First-principles data

Within PET-OMAD-S (machine-learned potential), LaYAlGa (I-4m2) is found to have a mixing enthalpy with respect to Fm-3m LaYAl2 and Fm-3m LaYGa2 of 8.018 meV atom⁻¹.